Computed values

## the gas-phase ligand exchange WCl6 + Al(C2H5)3 → W(C2H5)Cl5 + Al(C2H5)2Cl
transition-state theory with Eckart tunneling on PBE0-D3(BJ)//ωB97X-D3(BJ) results
remark: not checked against measurements
log10(k∞/cm³ molecule⁻¹ s⁻¹) at 100 °C: -24.0
log10(k∞/cm³ molecule⁻¹ s⁻¹) at 200 °C: -22.3
log10(k∞/cm³ molecule⁻¹ s⁻¹) at 300 °C: -21.1
log10(k∞/cm³ molecule⁻¹ s⁻¹) at 400 °C: -20.2

## the gas-phase abstraction TaH3Cp2 + H → TaH2Cp2 + H2
transition-state theory with Eckart tunneling on ωB97M-V//ωB97X-D3(BJ) results
remark: not checked against measurements; strong spin-orbit coupling is left out
log10(k∞/cm³ molecule⁻¹ s⁻¹) at 100 °C: -10.5
log10(k∞/cm³ molecule⁻¹ s⁻¹) at 200 °C: -10.4
log10(k∞/cm³ molecule⁻¹ s⁻¹) at 300 °C: -10.3
log10(k∞/cm³ molecule⁻¹ s⁻¹) at 400 °C: -10.2

## vapor-phase conversion of SiH2I2 and SiH2Cl2 into SiHClI2 and SiH3Cl by exchange of ligands
transition-state theory with Eckart tunneling on ωB97M-V//ωB97X-D3(BJ) results
remark: not checked against measurements
log10(k∞/cm³ molecule⁻¹ s⁻¹) at 100 °C: -39.1
log10(k∞/cm³ molecule⁻¹ s⁻¹) at 200 °C: -34.0
log10(k∞/cm³ molecule⁻¹ s⁻¹) at 300 °C: -30.6
log10(k∞/cm³ molecule⁻¹ s⁻¹) at 400 °C: -28.2

## protonolysis reaction MoO2Cl2(g) + HI(g) → MoO2ClI(g) + HCl(g)
transition-state theory with Eckart tunneling on ωB97M-V//ωB97X-D3(BJ) results
remark: this method missed its lab check on rates
log10(k∞/cm³ molecule⁻¹ s⁻¹) at 100 °C: -22.7
log10(k∞/cm³ molecule⁻¹ s⁻¹) at 200 °C: -20.7
log10(k∞/cm³ molecule⁻¹ s⁻¹) at 300 °C: -19.4
log10(k∞/cm³ molecule⁻¹ s⁻¹) at 400 °C: -18.4

## gas-phase reaction Hf(CH3O)3Cp + SiF(OH)(OSiH3)2 → Hf(OSiF(OSiH3)2)(CH3O)3 + CpH, second reactant: a molecular model of a silanol beside a fluoride; surface modeled: silica
transition-state theory with Eckart tunneling on ωB97M-V//ωB97X-D3(BJ) results
remark: not checked against measurements
log10(k∞/cm³ molecule⁻¹ s⁻¹) at 100 °C: -21.8
log10(k∞/cm³ molecule⁻¹ s⁻¹) at 200 °C: -21.2
log10(k∞/cm³ molecule⁻¹ s⁻¹) at 300 °C: -20.7
log10(k∞/cm³ molecule⁻¹ s⁻¹) at 400 °C: -20.3

## gas-phase oxidative addition MoCp2 + SiH4 → MoH(SiH3)Cp2
transition-state theory with Eckart tunneling on PW6B95-D3(BJ)//ωB97X-D3(BJ) results
remark: the same calculation in ωB97M-V missed its lab check on rates; spin-contaminated; needs a change of spin, so may be far slower; may be far slower at low pressure
log10 k_HPL (singlet pathway, T = 100 °C, k in cm³/molecule/s): -17.3
log10 k_HPL (singlet pathway, T = 200 °C, k in cm³/molecule/s): -16.4
log10 k_HPL (singlet pathway, T = 300 °C, k in cm³/molecule/s): -15.7
log10 k_HPL (singlet pathway, T = 400 °C, k in cm³/molecule/s): -15.3

## the gas-phase protolysis Pt(CH3)2(cod) + HCl → Pt(CH3)(cod)Cl + CH4, cod: 1,5-cyclooctadiene
transition-state theory with Eckart tunneling on PBE0-D3(BJ)//ωB97X-D3(BJ) results
remark: the same calculation in ωB97M-V missed its lab check on rates
log10(k∞/cm³ molecule⁻¹ s⁻¹) at 100 °C: -18.5
log10(k∞/cm³ molecule⁻¹ s⁻¹) at 200 °C: -17.5
log10(k∞/cm³ molecule⁻¹ s⁻¹) at 300 °C: -16.8
log10(k∞/cm³ molecule⁻¹ s⁻¹) at 400 °C: -16.3

## protonolysis reaction WCl6(g) + N2H4(g) → W(NH2NH)Cl5(g) + HCl(g)
transition-state theory with Eckart tunneling on ωB97M-V//ωB97X-D3(BJ) results
remark: this method missed its lab check on rates
log10(k∞/cm³ molecule⁻¹ s⁻¹) at 100 °C: -20.6
log10(k∞/cm³ molecule⁻¹ s⁻¹) at 200 °C: -19.1
log10(k∞/cm³ molecule⁻¹ s⁻¹) at 300 °C: -18.1
log10(k∞/cm³ molecule⁻¹ s⁻¹) at 400 °C: -17.4

## the gas-phase addition MoO2Br2 + BCl3 → MoO(BCl2O)Br2Cl
transition-state theory with Eckart tunneling on CCSD(T)//ωB97X-D3(BJ) results
remark: not checked against measurements; may be far slower at low pressure; its basis overbinds saddles with such heavy atoms, so the barrier is probably too low
log10(k∞/cm³ molecule⁻¹ s⁻¹) at 100 °C: -17.5
log10(k∞/cm³ molecule⁻¹ s⁻¹) at 200 °C: -17.1
log10(k∞/cm³ molecule⁻¹ s⁻¹) at 300 °C: -16.8
log10(k∞/cm³ molecule⁻¹ s⁻¹) at 400 °C: -16.5

## gas-phase silylation TiCpCl3 + SiH4 → Ti(SiH3)Cl3 + CpH
transition-state theory with Eckart tunneling on PW6B95-D3(BJ)//ωB97X-D3(BJ) results
remark: not checked against measurements
log10(k∞/cm³ molecule⁻¹ s⁻¹) at 100 °C: -50.1
log10(k∞/cm³ molecule⁻¹ s⁻¹) at 200 °C: -42.5
log10(k∞/cm³ molecule⁻¹ s⁻¹) at 300 °C: -37.4
log10(k∞/cm³ molecule⁻¹ s⁻¹) at 400 °C: -33.8

## gas-phase protolysis Si(CH3)3(N(CH3)2) + N2H4 → Si(CH3)2(N(CH3)2)(NHNH2) + CH4
transition-state theory with Eckart tunneling on r2SCAN-D4//ωB97X-D3(BJ) results
remark: the same calculation in ωB97M-V missed its lab check on rates
log10(k∞/cm³ molecule⁻¹ s⁻¹) at 100 °C: -40.2
log10(k∞/cm³ molecule⁻¹ s⁻¹) at 200 °C: -34.9
log10(k∞/cm³ molecule⁻¹ s⁻¹) at 300 °C: -31.4
log10(k∞/cm³ molecule⁻¹ s⁻¹) at 400 °C: -29.0

## gas-phase reaction RuO4 + SiH3NHSiH3 → RuO3(N(SiH3)2)(OH), second reactant: a molecular model of an imide bridge; surface modeled: silicon nitride
transition-state theory with Eckart tunneling on r2SCAN-D4//ωB97X-D3(BJ) results
remark: not checked against measurements; spin-contaminated; part of the path wasn't followed, so the barrier may be higher
log10(k∞/cm³ molecule⁻¹ s⁻¹) at 100 °C: -29.7
log10(k∞/cm³ molecule⁻¹ s⁻¹) at 200 °C: -26.5
log10(k∞/cm³ molecule⁻¹ s⁻¹) at 300 °C: -24.4
log10(k∞/cm³ molecule⁻¹ s⁻¹) at 400 °C: -22.8

## vapor-phase conversion of Si(OCH3)4 and Al(CH3)3 into Si(CH3)(OCH3)3 and Al(CH3O)(CH3)2 by exchange of ligands
transition-state theory with Eckart tunneling on r2SCAN-D4//ωB97X-D3(BJ) results
remark: not checked against measurements
log10(k∞/cm³ molecule⁻¹ s⁻¹) at 100 °C: -19.9
log10(k∞/cm³ molecule⁻¹ s⁻¹) at 200 °C: -19.1
log10(k∞/cm³ molecule⁻¹ s⁻¹) at 300 °C: -18.5
log10(k∞/cm³ molecule⁻¹ s⁻¹) at 400 °C: -18.0

## gas-phase silyl group transfer between MoOCl4 and SiHCl3 producing MoO(SiCl3)Cl3 and HCl
transition-state theory with Eckart tunneling on PW6B95-D3(BJ)//ωB97X-D3(BJ) (ωB97X-V for some structures) results
remark: not checked against measurements
log10(k∞/cm³ molecule⁻¹ s⁻¹) at 100 °C: -33.1
log10(k∞/cm³ molecule⁻¹ s⁻¹) at 200 °C: -29.3
log10(k∞/cm³ molecule⁻¹ s⁻¹) at 300 °C: -26.7
log10(k∞/cm³ molecule⁻¹ s⁻¹) at 400 °C: -24.9

## gas-phase reaction MoOF4 + HOSiH2OSiH2OH → Mo(OSiH2OSiH2OH)(OH)F4, path: proton relay through the neighboring OH; second reactant: a molecular model of a pair of neighbouring silanols; surface modeled: silica
transition-state theory with Eckart tunneling on PW6B95-D3(BJ)//ωB97X-D3(BJ) results
remark: not checked against measurements; the direct proton transfer may be lower
log10(k∞/cm³ molecule⁻¹ s⁻¹) at 100 °C: -23.6
log10(k∞/cm³ molecule⁻¹ s⁻¹) at 200 °C: -22.1
log10(k∞/cm³ molecule⁻¹ s⁻¹) at 300 °C: -21.1
log10(k∞/cm³ molecule⁻¹ s⁻¹) at 400 °C: -20.4

## the gas-phase reaction MoOCl4 + cyclo[OSiH2OSiH2OSiH2OSiH2] → MoO(OSiH2OSiH2OSiH2OSiH2Cl)Cl3, second reactant: a molecular model of a siloxane ring of four Si; surface modeled: silica
transition-state theory with Eckart tunneling on ωB97M-V//ωB97X-D3(BJ) results
remark: not checked against measurements
log10(k∞/cm³ molecule⁻¹ s⁻¹) at 100 °C: -24.6
log10(k∞/cm³ molecule⁻¹ s⁻¹) at 200 °C: -22.8
log10(k∞/cm³ molecule⁻¹ s⁻¹) at 300 °C: -21.5
log10(k∞/cm³ molecule⁻¹ s⁻¹) at 400 °C: -20.6

## gas-phase reaction Mo(N(CH3)2)4 + SiH3OH → Mo(N(CH3)2)3(OSiH3) + HN(CH3)2, second reactant: a molecular model of a lone silanol, in its smallest model; surface modeled: silica
transition-state theory with Eckart tunneling on r2SCAN-D4//ωB97X-D3(BJ) results
remark: not checked against measurements; overstated, as the saddle lies below the reactants
log10(k∞/cm³ molecule⁻¹ s⁻¹) at 100 °C: -12.4
log10(k∞/cm³ molecule⁻¹ s⁻¹) at 200 °C: -12.9
log10(k∞/cm³ molecule⁻¹ s⁻¹) at 300 °C: -13.2
log10(k∞/cm³ molecule⁻¹ s⁻¹) at 400 °C: -13.4

## gas-phase silylation Ir(acac)(CO)2 + SiHCl3 → Ir(SiCl3)(CO)2 + Hacac, Hacac: acetylacetone (enol), acac: acetylacetonate
transition-state theory with Eckart tunneling on PW6B95-D3(BJ)//ωB97X-D3(BJ) results
remark: not checked against measurements
log10(k∞/cm³ molecule⁻¹ s⁻¹) at 100 °C: -27.1
log10(k∞/cm³ molecule⁻¹ s⁻¹) at 200 °C: -24.4
log10(k∞/cm³ molecule⁻¹ s⁻¹) at 300 °C: -22.7
log10(k∞/cm³ molecule⁻¹ s⁻¹) at 400 °C: -21.5

## gas-phase reaction MoH2Cp2 + Si(OH)4 → MoH2(OSi(OH)3)Cp + CpH, second reactant: a molecular model of a silanol, in a model with no Si-H; surface modeled: silica
transition-state theory with Eckart tunneling on PBE0-D3(BJ)//ωB97X-D3(BJ) results
remark: not checked against measurements; part of the path wasn't followed, so the barrier may be higher
log10(k∞/cm³ molecule⁻¹ s⁻¹) at 100 °C: -35.9
log10(k∞/cm³ molecule⁻¹ s⁻¹) at 200 °C: -31.6
log10(k∞/cm³ molecule⁻¹ s⁻¹) at 300 °C: -28.8
log10(k∞/cm³ molecule⁻¹ s⁻¹) at 400 °C: -26.8

## the gas-phase ligand exchange MoO2(acac)2 + AlH3 → MoH(O)2(acac) + AlH2(acac), acac: acetylacetonate
transition-state theory with Eckart tunneling on ωB97M-V//ωB97X-D3(BJ) results
remark: not checked against measurements; in ωB97M-V at 300 °C it's limited by collisions, so only an upper bound; overstated, as the saddle lies below the reactants; a second search found a slower path, over a saddle
log10(k∞/cm³ molecule⁻¹ s⁻¹) at 100 °C: -9.4
log10(k∞/cm³ molecule⁻¹ s⁻¹) at 200 °C: -9.3
log10(k∞/cm³ molecule⁻¹ s⁻¹) at 300 °C: -9.4
log10(k∞/cm³ molecule⁻¹ s⁻¹) at 400 °C: -9.8

## vapor-phase conversion of SiCl4 and Zn(C2H5)2 into SiCl3CH2CH3 and Zn(C2H5)Cl by exchange of ligands
transition-state theory with Eckart tunneling on ωB97M-V//ωB97X-D3(BJ) results
remark: not checked against measurements
log10(k∞/cm³ molecule⁻¹ s⁻¹) at 100 °C: -28.1
log10(k∞/cm³ molecule⁻¹ s⁻¹) at 200 °C: -25.4
log10(k∞/cm³ molecule⁻¹ s⁻¹) at 300 °C: -23.6
log10(k∞/cm³ molecule⁻¹ s⁻¹) at 400 °C: -22.3

## gas-phase reaction Zr(N(CH3)2)4 + cyclo[CH2SiH2CH2SiH2] → Zr(CH2SiH2CH2SiH2N(CH3)2)(N(CH3)2)3, second reactant: a molecular model of a carbosilane ring of two Si; surface modeled: a low-k organosilicate
transition-state theory with Eckart tunneling on PBE0-D3(BJ)//ωB97X-D3(BJ) results
remark: not checked against measurements; another of the model's groups binds in the highest saddle, which may lie too low
log10(k∞/cm³ molecule⁻¹ s⁻¹) at 100 °C: -21.5
log10(k∞/cm³ molecule⁻¹ s⁻¹) at 200 °C: -20.5
log10(k∞/cm³ molecule⁻¹ s⁻¹) at 300 °C: -19.8
log10(k∞/cm³ molecule⁻¹ s⁻¹) at 400 °C: -19.2

## protonolysis reaction MoCl5(g) + CH3OH(g) → Mo(CH3O)Cl4(g) + HCl(g)
transition-state theory with Eckart tunneling on PBE0-D3(BJ)//ωB97X-D3(BJ) results
remark: the same calculation in ωB97M-V missed its lab check on rates
log10(k∞/cm³ molecule⁻¹ s⁻¹) at 100 °C: -14.7
log10(k∞/cm³ molecule⁻¹ s⁻¹) at 200 °C: -14.6
log10(k∞/cm³ molecule⁻¹ s⁻¹) at 300 °C: -14.5
log10(k∞/cm³ molecule⁻¹ s⁻¹) at 400 °C: -14.4

## gas-phase oxidative addition Ru(C2H5)Cp(CO) + CH3CH2I → Ru(C2H5)2CpI(CO)
transition-state theory with Eckart tunneling on r2SCAN-D4//ωB97X-D3(BJ) results
remark: the same calculation in ωB97M-V missed its lab check on rates; may be far slower at low pressure; backside and radical paths weren't searched
log10(k∞/cm³ molecule⁻¹ s⁻¹) at 100 °C: -27.3
log10(k∞/cm³ molecule⁻¹ s⁻¹) at 200 °C: -24.8
log10(k∞/cm³ molecule⁻¹ s⁻¹) at 300 °C: -23.1
log10(k∞/cm³ molecule⁻¹ s⁻¹) at 400 °C: -21.9